Relaxed structures from a DFT study of these cases:
- a C dangling bond (backed by three Si) with added NH2 near the interface of SiO2 on the polar faces of 4H-SiC
- a C dangling bond (backed by three Si) near the interface of SiO2 on the polar faces of 4H-SiC

They can include metastable forms and reference structures, such as a clean host or a free molecule. Learned potentials proposed many of the starting structures, and made any amorphous part.

A periodic cell (C91H9NO63Si120), relaxed in r2SCAN:
284
Lattice="11.0972 0 0 -0.4268 11.089 0 -0.8096 0.6209 25.9901" pbc="T T T"
C 4.066 4.656 0.493
C 4.942 1.648 0.641
C 3.168 7.643 0.596
C 7.961 1.059 0.734
C 0.98 5.307 0.725
C 6.169 6.886 0.689
C 8.294 9.062 0.679
C 2.311 10.578 0.73
C 10.857 0.118 0.752
C 1.889 2.395 0.752
C 10.01 3.07 0.784
C 7.036 3.909 0.774
C 9.194 6.078 0.807
C 5.302 9.833 0.786
C 0.177 8.304 0.854
Si 3.63 2.913 1.221
Si 2.758 5.87 1.159
Si 6.599 2.193 1.348
Si 5.743 5.151 1.284
Si 7.866 7.348 1.331
Si 4.879 8.102 1.322
Si 7.036 10.342 1.27
Si 1.457 0.674 1.368
Si 0.607 3.587 1.38
Si 8.739 4.332 1.394
Si 1.903 8.841 1.35
Si 9.985 9.535 1.421
Si 4.03 11.059 1.35
Si 9.638 1.375 1.486
Si -0.214 6.582 1.455
C 2.75 5.859 3.118
C 6.593 2.166 3.234
C 3.62 2.913 3.154
C 5.728 5.128 3.187
C 7.879 7.337 3.221
C 4.875 8.085 3.208
C 1.904 8.82 3.234
C 7.032 10.327 3.19
C 4.029 11.05 3.233
C 1.467 0.681 3.253
C 9.6 1.402 3.326
C 0.617 3.621 3.26
C 8.734 4.37 3.265
C -0.226 6.581 3.301
C 9.988 9.545 3.29
Si 5.308 3.402 3.837
Si 2.34 4.139 3.815
Si 7.438 5.611 3.848
Si 4.447 6.355 3.818
Si 6.591 8.585 3.83
Si 6.166 0.443 3.856
Si 3.182 1.193 3.851
Si 0.208 1.907 3.917
Si 8.297 2.646 3.889
Si 10.442 4.852 3.897
Si 1.496 7.084 3.851
Si 9.578 7.82 3.894
Si 3.607 9.321 3.863
Si 0.616 10.043 3.885
Si 8.718 10.772 3.911
C 5.311 3.393 5.74
C 2.341 4.137 5.73
C 7.44 5.609 5.742
C 4.451 6.354 5.725
C 1.491 7.084 5.748
C 6.588 8.576 5.732
C 6.165 0.428 5.751
C 3.181 1.185 5.756
C 0.198 1.907 5.794
C 8.294 2.643 5.77
C 10.441 4.858 5.774
C 9.582 7.818 5.775
C 3.606 9.315 5.758
C 0.62 10.041 5.778
C 8.718 10.77 5.788
Si 1.48 0.68 6.405
Si 9.575 1.408 6.392
Si 6.582 2.149 6.377
Si 3.611 2.904 6.385
Si 0.638 3.638 6.383
Si 8.724 4.372 6.375
Si 5.727 5.122 6.36
Si 2.761 5.854 6.382
Si -0.219 6.588 6.375
Si 7.861 7.338 6.365
Si 4.883 8.077 6.37
Si 1.906 8.809 6.391
Si 10.007 9.544 6.402
Si 7.01 10.289 6.398
Si 4.034 11.038 6.39
C 5.724 5.121 8.245
C 7.859 7.342 8.242
C 1.476 0.68 8.295
C 9.574 1.402 8.263
C 6.578 2.137 8.261
C 3.611 2.895 8.286
C 0.642 3.637 8.262
C 8.727 4.367 8.252
C 2.757 5.851 8.281
C -0.215 6.591 8.251
C 4.884 8.073 8.267
C 1.904 8.806 8.282
C 10.008 9.545 8.286
C 7.01 10.289 8.29
C 4.031 11.03 8.288
Si 6.989 3.867 8.843
Si 9.159 6.123 8.833
Si 7.87 0.927 8.921
Si 4.879 1.661 8.942
Si 1.907 2.41 8.929
Si 10.036 3.117 8.857
Si 4.031 4.618 8.921
Si 1.05 5.356 8.915
Si 6.161 6.84 8.893
Si 3.186 7.574 8.92
Si 0.195 8.31 8.907
Si 8.293 9.055 8.909
Si 5.305 9.793 8.926
Si 2.328 10.532 8.92
Si -0.667 11.276 8.914
C 10.047 3.102 10.719
C 6.98 3.855 10.695
C 9.158 6.125 10.683
C 7.874 0.929 10.832
C 1.904 2.416 10.836
C 4.034 4.616 10.83
C 1.048 5.35 10.826
C 6.162 6.836 10.792
C 3.189 7.574 10.827
C 0.189 8.302 10.798
C 8.292 9.051 10.804
C 5.305 9.79 10.832
C 2.323 10.53 10.808
C -0.672 11.281 10.807
C 4.876 1.657 10.873
Si 8.728 4.361 11.115
Si 1.468 0.681 11.418
Si 5.767 5.098 11.4
Si -0.261 6.567 11.407
Si 7.878 7.305 11.399
Si 1.893 8.805 11.427
Si 10.009 9.549 11.407
Si 7.017 10.284 11.449
Si 9.582 1.431 11.463
Si 6.601 2.169 11.46
Si 3.597 2.907 11.507
Si 0.6 3.628 11.464
Si 2.76 5.85 11.464
Si 4.897 8.065 11.472
Si 4.017 11.004 11.486
C 8.733 4.342 12.839
C 1.472 0.68 13.275
C 5.81 5.083 13.282
C -0.29 6.537 13.31
C 7.896 7.274 13.296
C 1.874 8.799 13.302
C 10.011 9.561 13.278
C 7.017 10.28 13.338
C 9.578 1.454 13.444
C 6.614 2.178 13.395
C 0.559 3.629 13.418
C 2.778 5.862 13.371
C 4.914 8.056 13.416
C 4.014 10.982 13.408
C 3.578 2.923 13.471
Si 7.631 5.441 13.814
Si 8.35 2.882 13.898
Si 10.19 4.796 13.866
Si 4.548 6.3 13.937
Si 1.415 7.076 13.909
Si 9.591 7.818 13.862
Si 0.613 10.047 13.895
Si 8.724 10.778 13.948
Si 6.165 0.426 13.972
Si 3.158 1.149 13.972
Si 0.22 1.877 14.003
Si 5.342 3.414 13.974
Si 6.657 8.528 13.976
Si 3.552 9.217 14.042
Si 2.241 4.196 14.052
C 8.714 4.41 15.165
H 1.254 7.152 15.355
O 9.533 7.946 15.494
O 0.665 10.212 15.541
O 6.056 0.41 15.587
O 2.952 1.028 15.604
O 5.504 3.622 15.608
O 4.782 6.161 15.569
O 6.981 8.561 15.611
O 8.727 10.515 15.582
O 0.424 1.662 15.664
O 1.981 4.474 15.669
O 3.324 8.933 15.659
Si 8.479 9.002 16.15
Si 1.524 0.545 16.229
H 8.695 4.45 16.251
Si 5.174 4.909 16.535
Si 6.215 0.723 17.149
H 10.388 1.736 17.094
Si 2.384 5.119 17.109
O 2.427 6.735 17.107
Si 3.072 8.229 17.116
O 7.44 1.759 17.319
O 3.866 4.558 17.419
O 4.874 1.435 17.731
O 6.261 5.271 17.671
O 8.741 8.932 17.719
O 4.533 8.155 17.793
O 1.208 11.495 17.829
O 6.068 10.383 17.876
O 10.006 1.502 17.952
O 2.081 9.094 18.061
O 1.482 4.558 18.331
Si 8.597 2.12 18.39
O 8.708 3.742 18.528
Si 5.564 9.045 18.648
O 8.929 6.443 18.709
Si 8.376 7.952 18.95
Si 1.457 10.308 18.931
Si 4.534 2.189 19.128
O 6.765 8.046 19.066
O 2.963 2.55 19.238
Si 5.861 5.018 19.264
O 5.453 3.465 19.411
Si 8.682 5.039 19.499
Si 1.861 3.65 19.636
O 0.04 9.984 19.624
H 4.816 5.918 19.741
O 8.152 1.409 19.776
O 4.825 9.531 19.986
O 7.207 5.195 20.15
O 0.5 2.958 20.181
O 2.472 10.652 20.165
O 4.949 1.138 20.273
O 9.049 8.534 20.286
O 9.774 4.822 20.665
Si 4.024 10.747 20.663
Si 10.089 9.651 20.807
O 2.45 4.562 20.87
Si 8.651 1.111 21.28
Si -0.534 3.55 21.298
O 9.242 10.935 21.302
O 9.51 2.417 21.737
O 1.06 6.611 21.678
O -0.195 8.981 22.047
O 7.314 0.869 22.184
Si 1.664 5.174 22.153
O 4.454 10.665 22.22
O 0.412 4.163 22.489
Si 0.256 7.578 22.689
Si 5.573 11.515 23.046
O 10.02 6.783 23.206
O 2.543 5.46 23.481
O 5.225 1.619 23.774
O 1.287 7.853 23.922
O 8.836 4.46 24.077
O 8.526 10.617 24.191
O 0.012 11.396 24.236
O 4.187 3.738 24.254
O 5.072 6.048 24.289
O 4.001 8.28 24.26
O 6.726 8.285 24.281
O 2.325 10.131 24.303
O 6.018 10.638 24.319
O 2.658 1.62 24.356
O 9.788 2.078 24.353
Si 9.614 5.851 24.461
Si 3.694 5.2 24.598
Si 4.11 2.232 24.743
Si 2.489 8.586 24.73
Si 5.357 7.559 24.811
H -0.01 8.928 24.846
Si 7.277 9.766 24.809
Si 1.486 11.374 24.869
Si 9.634 11.632 24.861
Si 8.793 3.136 25.047
H 9.566 8.435 25.046
O 7.431 2.164 25.324
O -0.072 5.667 25.283
O 8.55 6.722 25.339
N -0.84 9.089 25.393
H 0.987 3.026 25.648
H 6.262 4.512 25.67
H 4.462 10.465 25.684

A periodic cell (C91H9NO63Si120, charge +1, net moment 1 μB), relaxed in r2SCAN:
284
Lattice="11.0972 0 0 -0.4268 11.089 0 -0.8096 0.6209 25.9901" pbc="T T T"
C 4.054 4.651 0.491
C 4.924 1.648 0.641
C 3.152 7.638 0.579
C 7.948 1.069 0.73
C 0.972 5.323 0.73
C 6.154 6.882 0.689
C 8.257 9.06 0.693
C 2.295 10.572 0.744
C 10.835 0.146 0.756
C 1.877 2.4 0.752
C 10.002 3.085 0.779
C 7.028 3.915 0.769
C 9.184 6.103 0.791
C 0.138 8.313 0.802
C 5.286 9.836 0.773
Si 3.62 2.913 1.229
Si 2.76 5.863 1.17
Si 6.583 2.198 1.347
Si 5.73 5.149 1.289
Si 7.841 7.35 1.347
Si 4.871 8.103 1.319
Si 7.011 10.352 1.272
Si 1.448 0.683 1.381
Si 0.599 3.59 1.388
Si 8.727 4.336 1.396
Si 1.933 8.838 1.365
Si 9.934 9.555 1.395
Si 4.022 11.062 1.36
Si 9.615 1.398 1.496
Si -0.236 6.544 1.498
C 2.745 5.859 3.118
C 6.585 2.169 3.23
C 3.612 2.913 3.155
C 5.721 5.128 3.187
C 7.87 7.336 3.224
C 4.867 8.086 3.202
C 1.896 8.814 3.23
C 7.023 10.33 3.186
C 4.023 11.05 3.235
C 1.459 0.683 3.255
C 9.592 1.407 3.326
C 0.611 3.624 3.259
C 8.728 4.376 3.26
C -0.229 6.584 3.314
C 9.992 9.538 3.257
Si 5.301 3.403 3.844
Si 2.336 4.138 3.824
Si 4.444 6.355 3.825
Si 6.581 8.588 3.835
Si 6.16 0.447 3.863
Si 3.177 1.195 3.859
Si 0.201 1.909 3.925
Si 8.286 2.649 3.894
Si 10.434 4.844 3.91
Si 7.427 5.611 3.857
Si 1.499 7.081 3.866
Si 9.566 7.823 3.899
Si 3.605 9.323 3.87
Si 0.611 10.046 3.885
Si 8.712 10.772 3.904
C 5.305 3.394 5.74
C 2.336 4.138 5.731
C 7.434 5.61 5.743
C 4.446 6.356 5.724
C 1.487 7.085 5.75
C 6.581 8.578 5.73
C 6.161 0.431 5.75
C 3.176 1.186 5.756
C 0.193 1.91 5.793
C 8.288 2.645 5.769
C 10.434 4.86 5.776
C 9.576 7.821 5.771
C 3.6 9.316 5.756
C 0.614 10.041 5.771
C 8.716 10.769 5.777
Si 1.475 0.682 6.41
Si 9.571 1.409 6.394
Si 6.577 2.151 6.383
Si 3.606 2.905 6.392
Si 0.634 3.639 6.391
Si 8.717 4.373 6.382
Si 5.722 5.123 6.366
Si 2.757 5.855 6.39
Si -0.224 6.591 6.382
Si 7.855 7.34 6.37
Si 4.877 8.078 6.376
Si 1.901 8.811 6.397
Si 10.002 9.546 6.407
Si 7.006 10.291 6.4
Si 4.029 11.04 6.395
C 5.72 5.123 8.245
C 7.855 7.344 8.24
C 1.472 0.682 8.293
C 9.57 1.403 8.26
C 6.574 2.139 8.261
C 3.607 2.897 8.286
C 0.638 3.639 8.262
C 8.723 4.369 8.252
C 2.753 5.853 8.282
C -0.22 6.594 8.251
C 4.88 8.075 8.266
C 1.9 8.809 8.281
C 10.004 9.548 8.284
C 7.007 10.291 8.287
C 4.028 11.032 8.287
Si 6.985 3.869 8.847
Si 9.155 6.125 8.837
Si 7.867 0.929 8.924
Si 4.876 1.663 8.947
Si 1.904 2.412 8.933
Si 10.032 3.118 8.861
Si 4.027 4.62 8.926
Si 1.046 5.358 8.921
Si 6.157 6.842 8.898
Si 3.182 7.577 8.925
Si 0.191 8.313 8.911
Si 8.29 9.057 8.912
Si 5.302 9.795 8.929
Si 2.325 10.534 8.923
Si -0.671 11.278 8.917
C 10.044 3.104 10.719
C 6.978 3.857 10.696
C 9.155 6.128 10.683
C 7.871 0.931 10.831
C 1.901 2.418 10.835
C 4.031 4.619 10.83
C 1.045 5.352 10.826
C 6.159 6.838 10.791
C 3.186 7.577 10.827
C 0.187 8.305 10.797
C 8.29 9.053 10.802
C 5.303 9.792 10.83
C 2.32 10.533 10.807
C -0.675 11.284 10.806
C 4.873 1.659 10.871
Si 8.725 4.363 11.117
Si 1.466 0.684 11.42
Si 5.764 5.101 11.403
Si -0.264 6.57 11.411
Si 7.875 7.307 11.402
Si 1.89 8.808 11.43
Si 10.006 9.552 11.409
Si 9.58 1.434 11.466
Si 6.599 2.171 11.463
Si 3.595 2.909 11.509
Si 0.597 3.63 11.468
Si 2.758 5.853 11.467
Si 4.895 8.068 11.475
Si 7.015 10.287 11.451
Si 4.015 11.006 11.487
C 8.732 4.344 12.841
C 1.47 0.683 13.275
C 5.809 5.086 13.283
C -0.291 6.54 13.31
C 7.894 7.277 13.296
C 1.872 8.802 13.302
C 10.01 9.564 13.278
C 7.016 10.283 13.337
C 9.577 1.457 13.444
C 6.613 2.18 13.395
C 0.558 3.632 13.418
C 2.776 5.865 13.371
C 4.913 8.059 13.416
C 4.013 10.985 13.406
C 3.577 2.926 13.468
Si 7.629 5.444 13.816
Si 8.348 2.884 13.899
Si 10.189 4.799 13.868
Si 4.547 6.303 13.939
Si 1.414 7.079 13.911
Si 9.59 7.82 13.863
Si 0.612 10.05 13.897
Si 8.723 10.781 13.948
Si 6.163 0.427 13.97
Si 3.158 1.153 13.97
Si 0.22 1.88 14.004
Si 5.341 3.416 13.975
Si 6.655 8.531 13.977
Si 3.55 9.22 14.043
Si 2.24 4.199 14.052
C 8.712 4.413 15.166
H 1.252 7.154 15.357
O 9.533 7.95 15.494
O 0.668 10.217 15.543
O 6.053 0.407 15.585
O 2.956 1.034 15.602
O 5.503 3.623 15.608
O 4.782 6.164 15.569
O 6.981 8.565 15.611
O 8.726 10.521 15.581
O 0.426 1.666 15.665
O 1.986 4.476 15.668
O 3.323 8.937 15.659
Si 8.479 9.008 16.148
Si 1.53 0.551 16.227
H 8.692 4.454 16.252
Si 5.176 4.911 16.535
Si 6.223 0.716 17.145
H 10.399 1.729 17.091
Si 2.389 5.123 17.107
O 2.428 6.739 17.108
Si 3.075 8.231 17.115
O 7.445 1.759 17.307
O 3.87 4.563 17.423
O 4.885 1.418 17.744
O 6.266 5.272 17.669
O 8.744 8.941 17.717
O 4.537 8.155 17.789
O 1.222 11.504 17.827
O 10.013 1.5 17.95
O 6.085 10.378 17.871
O 2.089 9.097 18.066
O 1.489 4.558 18.33
Si 8.602 2.12 18.375
O 8.714 3.74 18.523
Si 5.574 9.042 18.639
O 8.937 6.448 18.701
Si 8.381 7.955 18.941
Si 1.47 10.318 18.927
Si 4.547 2.185 19.131
O 6.771 8.042 19.066
O 2.974 2.54 19.232
Si 5.867 5.018 19.261
O 5.464 3.462 19.411
Si 8.686 5.043 19.485
Si 1.874 3.641 19.622
O 0.045 10.01 19.619
H 4.823 5.915 19.746
O 8.154 1.404 19.763
O 4.837 9.534 19.979
O 7.215 5.196 20.145
O 0.51 2.954 20.172
O 2.482 10.651 20.173
O 4.955 1.144 20.294
O 9.057 8.54 20.28
O 9.783 4.831 20.652
Si 4.037 10.745 20.659
Si 10.091 9.665 20.788
O 2.466 4.541 20.868
Si 8.658 1.123 21.262
Si -0.528 3.556 21.273
O 9.241 10.936 21.322
O 1.071 6.597 21.637
O 9.517 2.426 21.722
O -0.18 8.992 22.029
Si 1.669 5.16 22.133
O 7.338 0.898 22.201
O 4.487 10.649 22.219
O 0.409 4.165 22.479
Si 0.277 7.58 22.629
Si 5.59 11.521 23.036
O 10.043 6.806 23.196
O 2.53 5.452 23.475
O 5.198 1.575 23.803
O 1.325 7.837 23.867
O 8.82 4.504 24.091
O 4.17 3.721 24.248
O 9.76 2.109 24.317
O 5.055 6.038 24.29
O 4.013 8.296 24.256
O 6.717 8.268 24.285
O 2.323 10.138 24.296
O 8.666 10.461 24.324
O 6.108 10.669 24.305
O -0.032 11.305 24.32
O 2.611 1.619 24.371
Si 9.613 5.894 24.452
Si 3.678 5.186 24.59
Si 4.08 2.219 24.744
Si 2.497 8.592 24.703
Si 5.346 7.544 24.811
H 9.857 9.164 24.754
Si 7.276 9.723 24.834
Si 10.036 0.623 24.883
Si 1.475 11.356 24.888
Si 8.77 3.171 25.044
H 0.082 8.096 25.044
O 7.435 2.167 25.319
O -0.078 5.71 25.289
O 8.556 6.769 25.35
N -0.638 8.698 25.427
H 0.983 3.033 25.647
H 6.249 4.52 25.664
H 4.451 10.477 25.671

A periodic cell (C91H9NO63Si120, charge +2), relaxed in r2SCAN:
284
Lattice="11.0972 0 0 -0.4268 11.089 0 -0.8096 0.6209 25.9901" pbc="T T T"
C 4.06 4.657 0.486
C 4.935 1.65 0.634
C 3.173 7.644 0.585
C 7.963 1.057 0.723
C 1.884 2.407 0.747
C 0.977 5.32 0.707
C 6.164 6.881 0.683
C 0.216 8.259 0.742
C 8.285 9.047 0.687
C 2.321 10.592 0.735
C 10.86 0.121 0.752
C 10.007 3.071 0.776
C 7.029 3.905 0.762
C 9.179 6.069 0.791
C 5.304 9.834 0.774
Si 3.629 2.921 1.221
Si 2.763 5.876 1.158
Si 6.59 2.192 1.339
Si 5.735 5.148 1.28
Si 7.847 7.337 1.341
Si 4.882 8.103 1.317
Si 1.942 8.859 1.338
Si 7.025 10.347 1.271
Si 1.466 0.688 1.379
Si 0.595 3.588 1.385
Si 8.722 4.324 1.392
Si 9.93 9.56 1.413
Si 4.041 11.069 1.355
Si 9.624 1.388 1.496
Si -0.253 6.555 1.475
C 2.748 5.86 3.111
C 6.595 2.163 3.225
C 3.62 2.913 3.15
C 5.727 5.125 3.181
C 7.877 7.331 3.22
C 4.875 8.084 3.201
C 1.899 8.819 3.213
C 7.035 10.324 3.184
C 4.033 11.05 3.231
C 1.469 0.685 3.252
C 9.603 1.401 3.325
C 0.616 3.626 3.255
C 8.732 4.369 3.258
C -0.228 6.586 3.297
C 10.006 9.528 3.26
Si 5.308 3.401 3.837
Si 2.343 4.141 3.817
Si 4.448 6.353 3.818
Si 1.502 7.084 3.849
Si 6.587 8.582 3.832
Si 6.167 0.444 3.861
Si 3.187 1.196 3.855
Si 0.211 1.91 3.923
Si 8.292 2.646 3.892
Si 10.437 4.847 3.902
Si 7.431 5.606 3.853
Si 9.569 7.813 3.901
Si 3.611 9.322 3.86
Si 0.627 10.047 3.884
Si 8.714 10.774 3.904
C 6.17 0.426 5.748
C 5.313 3.39 5.736
C 2.343 4.136 5.727
C 7.441 5.606 5.741
C 4.453 6.352 5.719
C 1.493 7.084 5.739
C 6.589 8.574 5.728
C 3.606 9.313 5.75
C 3.184 1.183 5.753
C 0.202 1.908 5.791
C 8.296 2.641 5.767
C 10.441 4.859 5.77
C 9.583 7.818 5.772
C 0.623 10.04 5.77
C 8.725 10.764 5.776
Si 1.484 0.679 6.407
Si 9.58 1.409 6.392
Si 6.584 2.147 6.381
Si 3.613 2.903 6.387
Si 0.642 3.639 6.386
Si 8.725 4.371 6.378
Si 5.728 5.12 6.362
Si 2.763 5.853 6.383
Si -0.215 6.588 6.377
Si 7.862 7.336 6.369
Si 4.883 8.074 6.371
Si 1.909 8.807 6.392
Si 10.013 9.541 6.406
Si 7.013 10.285 6.398
Si 4.036 11.035 6.392
C 5.726 5.119 8.242
C -0.212 6.59 8.248
C 7.861 7.34 8.239
C 1.48 0.679 8.292
C 9.577 1.399 8.261
C 6.581 2.134 8.26
C 3.613 2.894 8.284
C 0.645 3.637 8.261
C 8.73 4.365 8.25
C 2.759 5.85 8.278
C 4.886 8.072 8.262
C 1.907 8.805 8.278
C 10.012 9.544 8.284
C 7.015 10.287 8.285
C 4.035 11.028 8.285
Si 6.991 3.865 8.845
Si 9.164 6.122 8.835
Si 7.874 0.924 8.924
Si 4.883 1.658 8.946
Si 1.912 2.408 8.933
Si 10.04 3.115 8.86
Si 4.034 4.615 8.924
Si 1.056 5.354 8.92
Si 6.164 6.837 8.896
Si 3.19 7.572 8.923
Si 0.2 8.308 8.911
Si 8.298 9.053 8.912
Si 5.309 9.789 8.928
Si 2.333 10.529 8.922
Si -0.661 11.274 8.919
C 10.051 3.098 10.722
C 6.983 3.853 10.694
C 9.162 6.124 10.681
C 7.878 0.926 10.831
C 1.908 2.415 10.835
C 4.037 4.614 10.828
C 1.052 5.348 10.826
C 6.166 6.834 10.789
C 3.193 7.572 10.826
C 0.193 8.3 10.797
C 8.296 9.049 10.802
C 5.31 9.788 10.829
C 2.327 10.529 10.807
C -0.668 11.28 10.806
C 4.879 1.655 10.871
Si 8.724 4.364 11.116
Si 1.471 0.682 11.425
Si 5.767 5.099 11.405
Si -0.259 6.567 11.415
Si 7.879 7.306 11.404
Si 1.895 8.805 11.434
Si 10.011 9.549 11.414
Si 9.583 1.43 11.474
Si 6.603 2.169 11.467
Si 3.6 2.908 11.515
Si 0.603 3.628 11.475
Si 2.763 5.85 11.471
Si 4.9 8.066 11.479
Si 7.019 10.284 11.456
Si 4.02 11.003 11.492
C 8.747 4.331 12.84
C 1.479 0.677 13.276
C 5.82 5.078 13.281
C -0.283 6.533 13.312
C 7.904 7.268 13.296
C 1.88 8.796 13.304
C 10.018 9.557 13.279
C 7.024 10.276 13.339
C 9.586 1.449 13.446
C 6.621 2.174 13.396
C 0.568 3.625 13.42
C 2.786 5.859 13.373
C 4.922 8.053 13.416
C 4.02 10.978 13.408
C 3.585 2.92 13.472
Si 7.636 5.439 13.82
Si 8.354 2.878 13.906
Si 10.197 4.794 13.874
Si 4.555 6.298 13.945
Si 1.421 7.075 13.918
Si 9.597 7.815 13.87
Si 0.619 10.046 13.905
Si 6.169 0.423 13.981
Si 3.165 1.147 13.981
Si 0.227 1.874 14.015
Si 5.349 3.412 13.983
Si 6.663 8.526 13.985
Si 8.729 10.775 13.957
Si 2.247 4.196 14.062
Si 3.557 9.214 14.053
C 8.716 4.411 15.165
H 1.256 7.149 15.364
O 9.539 7.944 15.498
O 0.672 10.212 15.546
O 6.056 0.407 15.59
O 2.96 1.025 15.608
O 5.516 3.621 15.61
O 4.795 6.157 15.57
O 6.99 8.557 15.613
O 8.734 10.513 15.585
O 0.435 1.661 15.669
O 1.984 4.475 15.671
O 3.328 8.927 15.663
Si 1.534 0.543 16.242
Si 8.487 9.001 16.16
H 8.693 4.453 16.251
Si 5.184 4.906 16.545
H 10.411 1.743 17.113
Si 2.391 5.118 17.116
O 2.435 6.733 17.106
Si 3.081 8.226 17.126
Si 6.229 0.715 17.155
O 7.454 1.754 17.307
O 3.872 4.553 17.418
O 6.271 5.271 17.675
O 8.755 8.936 17.726
O 4.891 1.419 17.75
O 4.544 8.153 17.794
O 1.219 11.494 17.838
O 6.092 10.372 17.87
O 10.018 1.497 17.962
O 2.09 9.093 18.068
O 1.49 4.551 18.334
Si 8.605 2.121 18.382
O 8.718 3.742 18.517
Si 5.582 9.038 18.646
O 8.946 6.445 18.703
Si 1.472 10.308 18.941
Si 8.39 7.95 18.952
Si 4.553 2.185 19.141
O 6.779 8.038 19.067
O 2.982 2.545 19.245
Si 5.876 5.017 19.271
O 5.472 3.462 19.415
Si 8.695 5.041 19.488
Si 1.877 3.642 19.634
O 0.055 9.99 19.642
H 4.828 5.914 19.749
O 8.153 1.412 19.77
O 4.847 9.533 19.985
O 0.518 2.948 20.186
O 7.225 5.196 20.15
O 2.489 10.646 20.177
O 4.962 1.141 20.301
O 9.061 8.532 20.293
O 9.79 4.823 20.653
Si 4.043 10.742 20.663
Si 10.092 9.658 20.808
O 2.458 4.56 20.872
Si 8.662 1.122 21.266
Si -0.524 3.552 21.283
O 9.242 10.937 21.321
O 9.522 2.421 21.737
O 1.058 6.615 21.668
Si 1.662 5.175 22.139
O -0.204 8.998 22.073
O 7.342 0.89 22.206
O 4.486 10.647 22.226
O 0.408 4.17 22.491
Si 0.262 7.585 22.675
Si 5.591 11.519 23.035
O 10.018 6.789 23.197
O 2.53 5.46 23.481
O 5.212 1.587 23.796
O 1.296 7.85 23.908
O 8.822 4.467 24.073
O 4.191 3.736 24.248
O 9.803 2.109 24.332
O 5.068 6.046 24.285
O 4.007 8.294 24.261
O 6.73 8.277 24.285
O 2.331 10.139 24.305
O 8.64 10.509 24.293
O 6.089 10.668 24.317
O -0.009 11.296 24.32
O 2.624 1.641 24.353
Si 9.604 5.854 24.435
Si 3.688 5.199 24.58
Si 4.096 2.233 24.731
Si 2.485 8.584 24.708
H -0.273 9.447 24.727
Si 5.351 7.554 24.8
Si 7.285 9.741 24.817
Si 10.044 0.61 24.87
Si 1.507 11.379 24.879
Si 8.782 3.151 25.039
H 9.606 8.27 24.968
O 7.452 2.141 25.316
O -0.085 5.717 25.291
O 8.543 6.725 25.33
N -0.738 8.817 25.367
H 0.988 3.041 25.642
H 6.252 4.513 25.657
H 4.468 10.471 25.671
